Compound, Symmetry, Case, Method, Remark, Result
adsorbate-free Mo(110), -, "Cl atom (in Cl3OW; bonded to W, and to 2 Mo of the surface) of reacted WOCl4 (split into Cl3OW (on Mo) and Cl (on Mo)), coverage = 0.89/nm2", r²SCAN on r²SCAN+rVV10 geometries, other products may be lower, net Bader charge of the chlorine atom in the ground state -0.62 e; Bader charge of Cl with the core hole (hole charge included) -0.11 e; Bader electron gain ΔN of the adsorbate in response to core ionization (overestimates the transferred charge) 0.65
bare β-Si3N4 (10-10) surface, -, "Cl atom (bonded to Si of the surface) of reacted BCl3 (split into BCl2 (on N) and Cl (on Si)), coverage = 0.76/nm2", r²SCAN on r²SCAN+rVV10 geometries, other products may be lower, net Bader charge of the chlorine atom in the ground state -0.76 e; Bader charge of Cl with the core hole (hole charge included) 0.03 e; Bader electron gain ΔN of the adsorbate in response to core ionization (overestimates the transferred charge) 0.21
pristine CoSi2(111) terminated by a complete Si–Co–Si triple layer, -, "Cl atom (bonded to Mo, and to Si and Co of the surface) of intact adsorbed MoOCl4, coverage = 0.91/nm2", r²SCAN on r²SCAN+rVV10 geometries, "partly dissociated, with a bond stretched by over 18%; at best metastable, as a reacted form is lower", net Bader charge of the chlorine atom in the ground state -0.60 e; Bader charge of Cl with the core hole (hole charge included) -0.07 e; Bader electron gain ΔN of the adsorbate in response to core ionization (overestimates the transferred charge) 0.59
adsorbate-free Co(0001), -, "Cl atom (bonded to 3 Co of the surface; one of 3 alike) of reacted PCl3 (split into P (on Co) and 3 × Cl (on Co)), coverage = 1.19/nm2", r²SCAN on r²SCAN+rVV10 geometries, other products may be lower, net Bader charge of the chlorine atom in the ground state -0.53 e; Bader charge of Cl with the core hole (hole charge included) -0.04 e; Bader electron gain ΔN of the adsorbate in response to core ionization (overestimates the transferred charge) 0.60; difference between the highest and lowest initial-state Cl 2p3/2 shifts of like atoms 0.06 eV
"(2×2)-O/Ru(0001) (0.25 ML, hcp hollow)", -, "Cl atom (bonded to Ge, and to Ru of the surface) of intact adsorbed GeCl4, coverage = 0.99/nm2", r²SCAN on r²SCAN+rVV10 geometries, "at best metastable, as a reacted form is lower", net Bader charge of the chlorine atom in the ground state -0.48 e; Bader charge of Cl with the core hole (hole charge included) 0.01 e; Bader electron gain ΔN of the adsorbate in response to core ionization (overestimates the transferred charge) 0.75
pristine NiAl (110) facet, -, "Cl atom (bonded to Nb) of intact adsorbed NbCl5, coverage = 1.08/nm2", r²SCAN on r²SCAN+rVV10 geometries, "a charge-transfer final state, so the main line may lie higher", Bader charge of Cl with the core hole (hole charge included) 0.02 e; Bader electron gain ΔN of the adsorbate in response to core ionization (overestimates the transferred charge) 0.90
bare anatase TiO2(101), -, "Cl atom (bonded to Ti) of intact adsorbed TiCl4, coverage 0.86 per nm²", r²SCAN on r²SCAN+rVV10 geometries, -, net Bader charge of the chlorine atom in the ground state -0.49 e; Bader charge of Cl with the core hole (hole charge included) 0.11 e; Bader electron gain ΔN of the adsorbate in response to core ionization (overestimates the transferred charge) 0.36
tantalum mononitride, P-6m2, "bound Cl–vacancy pair, with the vacancy on the Ta site,, 6 N and 7 Ta around the chlorine atom", r2SCAN, -, Bader charge on Cl -0.51 e; Bader atomic volume of chlorine 15.1 Å^3
"chlorinated α-Al2O3(0001), with 5.1 terminal Cl and 5.1 bridging OH per nm²", -, "surface Cl atom (bonded to Al; accepting an H bond from O; 0.2 Å below the adsorbate-free surface's top heavy atom) beside the adsorbed product of the step O-H* + SiH(NMe2)3 → O-SiH(NMe2)2* + HNMe2, coverage 0.73 per nm²", r²SCAN on r²SCAN+rVV10 geometries, the product may have lower forms, net Bader charge of the chlorine atom in the ground state -0.74 e; Bader charge of Cl with the core hole (hole charge included) 0.01 e
"bare NiSi (010) substrate (Pnma axes, b < a, c)", -, "Cl atom (in Cl3Nb; bonded to Nb, and to Ni of the surface) of reacted NbCl5 (split into Cl3Nb (on Ni and Si), Cl (on Si) and Cl (on Ni and Si)), coverage = 0.89/nm2", r²SCAN on r²SCAN+rVV10 geometries, "the thin slab distorts; the surface is metastable, as it has a lower form; other products may be lower", net Bader charge of the chlorine atom in the ground state -0.56 e; Bader charge of Cl with the core hole (hole charge included) -0.02 e; Bader electron gain ΔN of the adsorbate in response to core ionization (overestimates the transferred charge) 0.73
wurtzite ZnO(10-10) bearing 11.9 F per nm² after fluorination, -, "Cl atom (in AlCl2; bonded to Al; Cl-Al 2.08 Å) of reacted AlCl3 (split into AlCl2 (on F and O) and Cl (on Zn)), coverage = 0.75/nm2", r²SCAN on r²SCAN+rVV10 geometries, "the surface is metastable, as it has a lower form; other products may be lower", net Bader charge of the chlorine atom in the ground state -0.78 e; Bader charge of Cl with the core hole (hole charge included) 0.05 e; Bader electron gain ΔN of the adsorbate in response to core ionization (overestimates the transferred charge) 0.17